DFT results

DFT-r2SCAN predicts that the (112̄1) surface plane of BeCoB (P6̄2m) has a surface energy per unit area of 2.00 J/m^2.

r2SCAN+U+rVV10 predicts that the (001) surface plane of NbZrMnK₅O₅F₆ (P4) has a surface energy per unit area of 0.30 J/m^2.

DFT-r2SCAN gives the (101̄4) surface plane of Al₁₅La₁₆SbO₄₈ (R3) a surface energy per unit area of 1.26 J/m^2.

DFT-r2SCAN gives the (112̄2) surface plane of Zn₂Nb (P6₃/mmc) a surface energy per unit area of 2.10 J/m^2.

DFT-r2SCAN predicts that the (100) surface plane of GaLaLi₂S₄ (I4̄2m) has a surface energy per unit area of 0.54 J/m^2.

DFT-r2SCAN predicts that the (103) surface plane of ZnCdMgAs₂ (I4₁/acd) has a surface energy per unit area of 0.61 J/m^2.

r2SCAN+rVV10 gives the (101̄3) surface plane of ordered MgTe₀.₅Se₀.₅ (P6₃/mmc) a surface energy per unit area of 0.62 J/m^2.

r2SCAN+rVV10 predicts that the (112̄3) surface plane of Rh₃AlCo₂S₈ (R3̄m) has a surface energy per unit area of 1.28 J/m^2.